Calculated properties

formula & symmetry & system & method & remark & nuclear quadrupole coupling constant for niobium-93 [MHz] \\
\hline
monoclinic HfO2 & P2_1/c & niobium replacing hafnium neighboring silicon replacing hafnium (Nb_{Hf}–Si_{Hf}), charge 0, spin 1/2, about C1 symmetry, nucleus: Nb with 7 O at 2.01 to 2.27 Å, part of the defect and with the most spin & r²SCAN on HSE06 geometries & not checked against measurements; the sign means little, as η is near 1 & -70.4 \\